Computed values

According to DFT-r2SCAN, a v_W⁰ center in tetragonal WFePd₆ (space group P4/mmm) (32-atom cell) has a mean outward shift of the defect site's first shell of neighbours of 0.032 Å and a largest shift of a host atom of 0.059 Å.

At the DFT-PBEsol level, triclinic W₂Mo₁₃ (space group P1̄) shows a density of states within about 0.4 eV of the Fermi level of 0.638 states/eV per atom.

At the DFT-HSE06 level, the (111) surface of Fr2PdBr6 (space group Fm-3m) (6.2 Å film) shows a surface energy of 0.06 J/m².

According to DFT-PBEsol, tetragonal MnV₂Co₄Ga (space group I4mm) (remark: doubtful: it relaxed to a cell whose proportions differ from the given one's by over 8%) has a volume of 11.4 Å³ per atom.

At the DFT-HSE06 level, a (001)-cut slab of Nb₂VC₂ (about 11 Å thick (on the ordered crystal's own axes), with W for the outermost V) shows a work function of 3.41 eV.

At the HSE06+D3(BJ) level, a Te_S center (site 6 of 7) in triclinic Nb₂W₂S₇Se (space group P1) (1 in 28) shows a density of states within about 0.4 eV of the Fermi level of 0.336 states/eV per atom.

According to DFT-r2SCAN, As substituting for S (next to 3 Mg and 3 Pb) in Mg2Pb3S3Se2 (space group C2/m) (1 in 9) has a lattice constant a of 7.025 Å, a lattice constant b of 4.052 Å, a lattice constant c of 17.11 Å, a mean distance from the doped site to its 6 nearest neighbours of 2.848 Å and a change in volume per atom of 0.164 %.

According to EAM (force field), tetragonal Pd₂Ag₂Al (110) (space group I4/mmm) (6.1 Å film) has a surface energy of 1.22 J/m².

According to DFT-HSE06, a Pd_Al center in delafossite copper aluminum oxide (space group R3̄m) (1 in 13) (remark: doubtful) has a calculated widest gap near the Fermi level of 1.270 eV.

At the DFT-r2SCAN level, a Sb_Zr⁰ center (5-fold site) in hexagonal Zr₅Sb₃ (space group P6₃/mcm) (48-atom cell) shows a mean outward shift of the defect site's first shell of neighbours of -0.026 Å and a largest shift of a host atom of 0.206 Å.

According to DFT-PBEsol, a v_Ga⁰ center (site 3 of 3) in tetragonal La₂Ir₃AgGa₄ (space group P4̄m2) (30-atom cell) has a density of states within about 0.4 eV of the Fermi level of 0.632 states/eV per atom.

At the EAM (force field) level, monoclinic TaNi₅ (space group P2/m) shows a shear modulus (Hill average) of 89.14 GPa, a Young's modulus (Hill average) of 233.4 GPa, a Poisson's ratio (Hill average) of 0.309, a longitudinal speed of sound in a polycrystal of 5.330 km/s, a transverse speed of sound in a polycrystal of 2.802 km/s and an elastic Debye temperature of 412.5 K.

According to DFT-HSE06, the (10-10) surface of Nb2CuZn3 (space group P63/mmc) (4.3 Å film) has a calculated band gap of 0.00 eV.

According to DFT-r2SCAN, the (11-20) surface of Nb3VGa2C2 (space group P3m1) (7.7 Å film) has a surface energy of 2.55 J/m².

According to DFT-r2SCAN, rhombohedral AgRu (112̄0) (space group R3̄m) (6.8 Å film) has a mean distance to the nearest neighbour of 2.593 Å, a distance between the film's outermost nuclei of 5.775 Å and a shortest distance between two atoms of 2.397 Å.

At the PET-OMat-S (machine-learned potential) level, a Pd_Al center in NiAs-type aluminum phosphide (1 in 24) shows a substitution energy of 0.47 eV.

According to OFR2, Pt12Ni3Cu (space group P4/mmm) (remark: doubtful: it includes the strain energy of another functional's geometry) has an energy of formation of -0.08 eV per atom.

According to DFT-r2SCAN, tetragonal Rh₃Si (101) (space group I4/mcm) (6.5 Å film) has a density of states within about 0.2 eV of the Fermi level of 0.969 states/eV per atom.

At the DFT-r2SCAN level, tetragonal VRh₄Pt₄ (100) (space group I4/mmm) (8.1 Å film) shows a work function of 4.63 eV.

According to DFT-PBEsol, a Liᵢ⁰ center in orthorhombic europium(II) chloride (space group Pnma) (24-atom cell, Eu-rich) has a defect formation energy of 1.33 eV.

At the DFT-PBEsol level, monoclinic Y₂Sc₅N₇ (100) (space group C2/m) (10.2 Å film) shows an ionization potential of 2.94 eV.

According to PBEsol+DMFT, a Mn_Cr center in cubic CrPt₇ (space group Fm3̄m) (1 in 4) has a largest lasting moment of a d shell in the paramagnet of 4.098 μB and a largest instantaneous moment of a d shell of 4.186 μB.

According to DFT-HSE06, a v_Zn⁰ center (site 1 of 4) in orthorhombic ordered ZnS₀.₅Se₀.₅ (space group Pmc2₁) (32-atom cell) (remark: doubtful) has a net spin moment of the cell of 2 μB.

According to HISS, a Cl_P center in rhombohedral Rh₄SiP (space group R3̄m) (1 in 4) has a density of states within about 0.4 eV of the Fermi level of 0.322 states/eV per atom.

At the DFT-r2SCAN level, Ru substituting for Fe (3-fold site) in Fe2SnBiO6 (space group R3) (1 in 8) (remark: not the ground state) shows a substitution energy of 1.58 eV.

According to r2SCAN+rVV10, monoclinic YCuAs₂ (space group C2/m) has a density of states within about 0.4 eV of the Fermi level of 0.187 states/eV per atom.

According to DFT-r2SCAN, a neutral As vacancy (next to 1 As and 3 Pt) in Pt3AuAs8 (space group R-3) (24-atom cell) has a density of states within about 0.4 eV of the Fermi level of 0.292 states/eV per atom.

At the DFT-r2SCAN level, a neutral Sb vacancy (3-fold site) in KV3Sb5 (space group P6/mmm) (27-atom cell, from the pure elements) shows a defect formation energy of 0.80 eV.

At the DFT-r2SCAN level, a v_O⁰ center (3-fold site) in monoclinic YWO₄ (space group C2/c) (24-atom cell) shows a mean outward shift of the defect site's first shell of neighbours of -0.192 Å and a largest shift of a host atom of 0.380 Å.

At the MVS level, tetragonal NbNi₂Al (110) (space group P4/mmm) (17.6 Å film) shows a work function of 4.41 eV.

According to r2SCAN+SOC, monoclinic Ba₉LaAu₄Bi₂ (space group C2/m) (middle pair) has a calculated gap between filled and empty levels of 0.000 eV.

At the optB88-vdW level, a neutral Ge vacancy (site 2 of 2) in Sr2AuGe3 (space group Fmmm) (24-atom cell, from the pure elements) (remark: doubtful: it includes the strain energy of another functional's geometry) shows a defect formation energy of 1.20 eV.